DFT results

Formula, Symmetry, Theory, Magnetic moment [μB per atom]
RbSr(CO3)F, P-6m2, DFT-r2SCAN, 0.00
KSnS3, P-1, r²SCAN+rVV10, 0.00